Calculated properties

At the HSE06 level, LiAlH4 (space group P21212) shows a theoretical minimum direct energy gap of 4.74 eV.
At the HSE06 level, Cd<sub>3</sub>RhO<sub>6</sub> (cadmium rhodium oxide) (space group Ia-3) shows a theoretical minimum direct energy gap of 0.87 eV.
At the HSE06 level, NaFe<sub>2</sub>O<sub>5</sub> (sodium iron oxide) (space group Cmcm) shows a theoretical minimum direct energy gap of 1.31 eV.
At the r2SCAN level, Cu3ScO3 (space group P2/c) (no spin) shows a theoretical minimum direct energy gap of 0.72 eV.
At the r2SCAN+rVV10 level, MnV<sub>4</sub>Te<sub>4</sub> (manganese vanadium telluride) (space group Cm) shows a theoretical minimum direct energy gap of 0.39 eV.
According to HSE06, Na<sub>2</sub>NiH<sub>6</sub> (sodium nickel hydride) (space group Fm-3m) has a theoretical minimum direct energy gap of 4.89 eV.
According to r2SCAN+U, GaV<sub>2</sub>O<sub>4</sub> (gallium vanadium oxide) (space group C2/c) has a theoretical minimum direct energy gap of 0.24 eV.
At the r2SCAN+rVV10 level, Ag<sub>4</sub>CoS<sub>3</sub> (silver cobalt sulfide) (space group Cc) shows a theoretical minimum direct energy gap of 1.08 eV.
According to HSE06, Mg<sub>3</sub>V<sub>2</sub>O<sub>5</sub> (magnesium vanadium oxide) (space group C2/m) has a theoretical minimum direct energy gap of 3.19 eV, a density ρ of 4.44 g/cm³ and an energy relative to competing phases of -2 meV/atom.
According to HSE06, MoScO<sub>4</sub>F (space group C2/c) has a theoretical minimum direct energy gap of 5.50 eV, a density ρ of 3.16 g/cm³ and an energy relative to competing phases of 19 meV/atom.
At the HSE06 level, CrMoN<sub>2</sub> (chromium molybdenum nitride) (space group Pmn2<sub>1</sub>) shows a theoretical minimum direct energy gap of 0.24 eV.
According to r2SCAN, Lu<sub>2</sub>Zn<sub>2</sub>O<sub>5</sub> (lutetium zinc oxide) (space group C2/m) has a theoretical minimum direct energy gap of 3.08 eV.
At the HSE06 level, YOsO<sub>4</sub> (yttrium osmium oxide) (space group P2/c) shows a theoretical minimum direct energy gap of 2.60 eV.
According to r2SCAN, In<sub>2</sub>SiO<sub>3</sub> (space group Cmc2<sub>1</sub>) has a theoretical minimum direct energy gap of 1.70 eV.
According to r2SCAN, SrZr2NbN5 (space group P21/c) has a theoretical minimum direct energy gap of 2.36 eV.
At the HSE06 level, Cu<sub>2</sub>AgSbS<sub>4</sub> (space group I-42m) shows a theoretical minimum direct energy gap of 0.71 eV.
According to HSE06, MnPb<sub>2</sub>Si<sub>2</sub>O<sub>7</sub>Br (space group P4bm) has a theoretical minimum direct energy gap of 3.90 eV, a density ρ of 6.01 g/cm³ and an energy relative to competing phases of 44 meV/atom.
According to HSE06, calcium dicarbide-II has a theoretical minimum direct energy gap of 3.95 eV.
At the HSE06 level, KCuS (potassium copper sulfide) (space group P6<sub>3</sub>/mmc) shows a theoretical minimum direct energy gap of 1.73 eV.
According to r2SCAN, BaBiSnF<sub>7</sub> (barium bismuth tin fluoride) (space group P2<sub>1</sub>2<sub>1</sub>2<sub>1</sub>) has a theoretical minimum direct energy gap of 4.56 eV.
At the r2SCAN+U level, Mn<sub>2</sub>Zr<sub>3</sub>O<sub>8</sub> (manganese zirconium oxide) (space group P4<sub>3</sub>32) shows a theoretical minimum direct energy gap of 3.89 eV.
At the HSE06 level, rhombohedral YMn₃O₅ (space group R-3m) shows a theoretical minimum direct energy gap of 1.83 eV.
At the HSE06 level, Sb<sub>5</sub>B<sub>24</sub>O<sub>2</sub>N<sub>22</sub>Br<sub>6</sub>F (space group P1) shows a theoretical minimum direct energy gap of 1.21 eV.
At the r2SCAN+U level, LaMnRhO<sub>4</sub> (lanthanum manganese rhodium oxide) (space group P-1) shows a theoretical minimum direct energy gap of 0.42 eV.